Calculated properties

formula  symmetry  system  functional  remark  mean density of states in a window of roughly ±0.4 eV centred on EF [states/eV per atom]
PdLaSi  P2_13  point defect Ba_La, 25% Ba  hybrid DFT (HSE06)  doubtful: the average over energy may be far from the value at the Fermi level itself, and can even change the other way  0.431